Calculated properties

At the r2SCAN level, BeZn4Se3Te2 (space group Imm2) (-0.5% uniaxial strain along [010]) shows an E_strain of 0.156 meV atom⁻¹ and a stress along the uniaxial loading direction (positive for tension) of -0.422 GPa. At the rVV10 level, trigonal Se (space group P3121) (-2.25% biaxial strain in the (10-10) plane, other dimensions held) shows an E_strain of 7.546 meV atom⁻¹ and an average of the two in-plane principal stresses (tension taken as positive) of -2.122 GPa. At the PET-MAD-S 1.6 (machine-learned potential) level, CoSi2Zr2 (space group C2/m) ([010] axis strained uniaxially by +1.6%) shows an E_strain of 1.887 meV atom⁻¹ and a stress along the uniaxial loading direction (positive for tension) of 2.402 GPa. At the PET-OMAD-S (machine-learned potential) level, Cu2ZnSnSe4 (space group I-42m) (-0.8% uniaxial strain along [110]) shows an E_strain of 0.291 meV atom⁻¹ and a stress along the uniaxial loading direction (positive for tension) of -0.534 GPa. At the MEAM (force field) level, Co3Fe2Mn (space group P4/mmm) (ε_biax = +2.4% in the (110) plane, all other strains zero) shows an E_strain of 18.22 meV atom⁻¹ and an average of the two in-plane principal stresses (tension taken as positive) of 9.857 GPa. At the PBEsol level, cubic diamond (carbon) ((110) biaxial strain, ε = +3%) shows an E_strain of 36.69 meV atom⁻¹ and an average of the two in-plane principal stresses (tension taken as positive) of 33.22 GPa. According to MACE-MPA-0 (machine-learned potential), cubic calcium hexafluorozirconate ((001) biaxial strain, ε = +1.6%) has an E_strain of 4.167 meV atom⁻¹ and an average of the two in-plane principal stresses (tension taken as positive) of 1.969 GPa. At the r2SCAN+rVV10 level, W3MoSe8 (space group P-6m2) (-2.4% biaxial strain in the (0001) plane) shows an E_strain of 18.48 meV atom⁻¹ and an average of the two in-plane principal stresses (tension taken as positive) of -6.203 GPa. At the PBEsol level, Au3RbSi (space group R3m) (ε_biax = +1.5% in the (11-20) plane, all other strains zero) shows an E_strain of 4.525 meV atom⁻¹ and an average of the two in-plane principal stresses (tension taken as positive) of 2.056 GPa. According to r2SCAN+D3(BJ), As4Ga2In5Sb3 (space group R3m) ([0001] axis strained uniaxially by -2.4%) has an E_strain of 4.992 meV atom⁻¹ and a stress along the uniaxial loading direction (positive for tension) of -2.265 GPa. According to BEEF-vdW, OSZn2 (space group I-42d) ((100) biaxial strain, ε = -3.6%) has an E_strain of 13.62 meV atom⁻¹ and an average of the two in-plane principal stresses (tension taken as positive) of -3.857 GPa. According to SevenNet-0 (machine-learned potential), Cd3Hg2SeTe4 (space group R3m) ((10-10) biaxial strain, ε = -1.6%) has an E_strain of 2.573 meV atom⁻¹ and an average of the two in-plane principal stresses (tension taken as positive) of -0.721 GPa. At the r2SCAN+D3(BJ)-ATM+SOC level, RbCdCl3 (rubidium cadmium chloride) (space group P6_3/mmc) ((10-10) biaxial strain, ε = +0.75%) shows an E_strain of 0.389 meV atom⁻¹ and an average of the two in-plane principal stresses (tension taken as positive) of 0.288 GPa. According to MACE-MPA-0 (machine-learned potential), CsRbLi2I4 (space group Imm2) (-1% biaxial strain in the (100) plane) has an E_strain of 0.519 meV atom⁻¹ and an average of the two in-plane principal stresses (tension taken as positive) of -0.197 GPa. At the PBEsol level, InGa3As2Sb2 (space group R3m) (-1.5% biaxial strain in the (11-20) plane) shows an E_strain of 4.445 meV atom⁻¹ and an average of the two in-plane principal stresses (tension taken as positive) of -1.767 GPa. At the PBEsol level, Cl2HgO2Sr2 (space group C2/m) ((001) biaxial strain, ε = -0.5%) shows an E_strain of 0.096 meV atom⁻¹ and an average of the two in-plane principal stresses (tension taken as positive) of -0.149 GPa. According to PBEsol, M'-yttrium tantalate (under +3% shear between [010] and [100]) has an E_strain of 2.476 meV atom⁻¹ and a shear stress component of 2.183 GPa. At the SevenNet-l3i5 (machine-learned potential) level, TiV4W (space group F-43m) (-2% biaxial strain in the (001) plane) shows an E_strain of 7.756 meV atom⁻¹ and an average of the two in-plane principal stresses (tension taken as positive) of -4.279 GPa. According to r2SCAN+D3(BJ), K5H4F (space group R-3m) (+1.2% shear strain between [0001] and [11-20]) has an E_strain of 0.143 meV atom⁻¹ and a shear stress component of 0.182 GPa. At the LDA level, ordered MgS0.5Te0.5 (space group R3m) (under +3% shear between [1-100] and [0001]) shows an E_strain of 0.827 meV atom⁻¹ and a shear stress component of 0.327 GPa. According to r2SCAN+D4, HgMgSe3Zn (space group P3m1) ((11-20) biaxial strain, ε = -2%) has an E_strain of 5.467 meV atom⁻¹ and an average of the two in-plane principal stresses (tension taken as positive) of -1.677 GPa. According to PBEsol, BaBiIO2 (space group I4mm) (under +2.25% shear between [100] and [001]) has an E_strain of 0.578 meV atom⁻¹ and a shear stress component of 0.354 GPa. At the MACE-MPA-0 (machine-learned potential) level, AuGaTi (space group F-43m) ((001) biaxial strain, ε = -3.6%) shows an E_strain of 8.513 meV atom⁻¹ and an average of the two in-plane principal stresses (tension taken as positive) of -1.818 GPa. According to r2SCAN+SOC, A15 AuV3 (ε_biax = +2.4% in the (001) plane, all other strains zero) has an E_strain of 24.05 meV atom⁻¹ and an average of the two in-plane principal stresses (tension taken as positive) of 10.67 GPa. At the r2SCAN+SOC level, FrSe2Y (space group R-3m) (uniaxial strain ∥ [11-20]: +1.6%, transverse dimensions constant) shows an E_strain of 1.793 meV atom⁻¹ and a stress along the uniaxial loading direction (positive for tension) of 1.061 GPa. According to AM05, HgNa2S4Si (space group I-42m) ([110] axis strained uniaxially by -4.5%) has an E_strain of 9.435 meV atom⁻¹ and a stress along the uniaxial loading direction (positive for tension) of -2.778 GPa. According to r2SCAN, rock-salt CaO (space group Fm-3m) (+1.6% biaxial strain in the (111) plane, other dimensions held) has an E_strain of 6.070 meV atom⁻¹ and an average of the two in-plane principal stresses (tension taken as positive) of 4.276 GPa. According to PBEsol, AuInNiSn (space group P3m1) ((11-20) biaxial strain, ε = -0.75%) (remark: doubtful) has an E_strain of 0.895 meV atom⁻¹. At the r2SCAN level, Ta2O5 (space group Pmmn) (-3% uniaxial strain along [010]) shows an E_strain of 10.08 meV atom⁻¹ and a stress along the uniaxial loading direction (positive for tension) of -7.678 GPa. According to HSE12s, CdLa3O (space group Pm-3m) ([110] axis strained uniaxially by +2%) has an E_strain of 3.177 meV atom⁻¹ and a stress along the uniaxial loading direction (positive for tension) of 1.880 GPa. At the r2SCAN level, KMg4SbBi2 (space group P4/mmm) (+2.4% uniaxial strain along [001]) shows an E_strain of 1.881 meV atom⁻¹ and a stress along the uniaxial loading direction (positive for tension) of 0.779 GPa. At the r2SCAN+D3(BJ) level, AtO2Sb (space group Cmcm) ((001) biaxial strain, ε = -1%) shows an E_strain of 2.436 meV atom⁻¹ and an average of the two in-plane principal stresses (tension taken as positive) of -2.034 GPa.